Calculated properties

WC run on Pt-Cu compound PtCu₅ in C2/m finished: calculated E_gap = 0.00 eV
PBE+D3(BJ) run on AgSbF₂Br₂ in P4mm, -1% biaxial strain in the (001) plane finished: DOS near EF (about ±0.2 eV) = 0.093 states/eV per atom, strain energy Es = 1.067 meV atom⁻¹, direction-averaged in-plane stress σip (positive for tension) = -0.906 GPa
GGA-PBEsol run on perovskite strontium chromite finished: B0 = 193 GPa; vs observed: bulk modulus = 178 GPa (perovskite, 298 K, high-pressure x-ray diffraction)
GGA-PBE run on alpha-zinc phosphide, +0.8% biaxial strain in the (001) plane finished: lattice strain perpendicular to the (001) planes = -0.856 %
SevenNet-0 (machine-learned potential) run on Ag6BSi2 in P-62m finished: Hill shear modulus = 5.36 GPa, aggregate Young's modulus Y (VRH) = 15.68 GPa, stiffness matrix element C11 = 70.15 GPa, stiffness matrix element C12 = 66.89 GPa, stiffness matrix element C13 = 59.99 GPa, stiffness matrix element C33 = 106.0 GPa
GGA-PBE run on potassium copper zirconium sulfide (KCuZrS₃) in Cmcm, +2% biaxial strain in the (100) plane (remark: doubtful) finished: hole effective mass (harmonic mean over directions) = 0.553 m₀
GW (G₀W₀@PBE) run on GeSi2 in P-3m1, -2% biaxial strain in the (0001) plane finished: calculated E_gap = 0.83 eV
SCAN run on W-Au-Al compound W₂AuAl₅ in P4/mmm, at 5 GPa finished: DOS near EF (about ±0.2 eV) = 0.160 states/eV per atom
GW (G₀W₀@PBEsol) run on ordered InGa₀.₅Al₀.₅O₃ in P6̄m2 finished: calculated smallest valence-to-conduction band gap at the same k-point = 4.105 eV
LDA run on stishovite (silica) in P4₂/mnm finished: E_form = -3.32 eV atom⁻¹; vs observed: formation enthalpy = -874.4 kJ/mol (stishovite, 298 K)
PET-OMat-S (machine-learned potential) run on ordered Sn₀.₃Ge₀.₄Si₀.₃ in R3m finished: lowest q = 0 optical phonon frequency ν_opt (minus sign if imaginary) = 38.12 cm^-1
GGA-PBE run on SnO2 in P3221 finished: E_form = -1.12 eV atom⁻¹; vs observed: SnO2 (tetragonal, P42/mnm): formation enthalpy = -580.7 kJ/mol, or -2.006 eV/atom (298 K)
PET-OMat-S (machine-learned potential) run on nickel bismuth bromide (Ni₂BiBr) in P4̄m2 finished: lowest q = 0 optical phonon frequency ν_opt (minus sign if imaginary) = 60.25 cm^-1
GGA-PBE run on lanthanum yttrium oxide in P3m1, +2.4% biaxial strain in the (0001) plane finished: calculated E_gap = 3.89 eV
r²SCAN run on CIPSe, two-dimensional crystal, -1% uniaxial strain along a shortest lattice vector finished: ionisation energy = 5.11 eV
GGA-PBEsol run on vanadium niobium selenide (VNbSe₄) in Cmmm finished: magnetization M = 0.09 μ_B/atom